We ran LAK with a full core hole on r2SCAN geometries on an O atom (neighbours Ga at 1.85 Å (which has 5 O), Ga at 1.88 Å (5 O), Ga at 1.94 Å (4 O); 2.62 Å from the defect) at an O vacancy (charge 0; the missing O was bonded to 3 Ga; nearest metals Ga at 1.5 Å, Ga at 1.6 Å, Ga at 2.1 Å, Ga at 3.3 Å and Ga at 3.4 Å) in amorphous In-Ga-O with In:Ga = 1:5 (1 eV smearing, energy calibration from the experimental ZnO peak position) (remark: not checked against measurements; a learned potential made the glass) and found that its O K-edge XANES peak height (absolute cross section, peak 1 of 5) is 0.86 Mb, its σ_abs at O K-edge peak 2 of 5 is 1.08 Mb, its O K-edge XANES peak cross-section (peak 3 of 5) is 0.61 Mb, its O K-edge XAS intensity at the top of peak 4 of 5 (as a cross section) is 0.55 Mb and its O K-edge XAS intensity at the top of peak 5 of 5 (as a cross section) is 0.59 Mb.
We ran rev-vdW-DF2//r2SCAN+rVV10 on O3 adsorbed on GaN(10-10), with one OH on each top Ga and one H on each top N (coverage 1.01 per nm², intact) (remark: not checked against measurements) and found that its binding energy to the surface (negative if bound) is -0.39 eV.
We ran rev-vdW-DF2 on the band of the C-O stretch of CO bonded to Ru (the lower in wavenumber of 2 such; one mode per cell) at the reacting site after the step Ru(chd)(CO)3 → Ru(chd)(CO)2* + CO (chd = 1,3-cyclohexadiene) on α-cristobalite SiO₂(101) surface with 4.9 single silanol groups per nm² (cell area 1.6 nm²) (remark: not checked against measurements; the product may have lower forms) and found that its IR intensity per cell with the field normal to the surface is 4.9 km/mol.
We ran r2SCAN on the F_O–Hᵢ center in zircon-type ZrSiO₄ (charge state 0) (remark: such values missed their lab check; the frozen core may make Si's shifts 10 to 20% too large) and found that its initial-state Si 2p BE shift vs. pristine bulk (one atom, 1.5 Å from defect center) is -0.31 eV.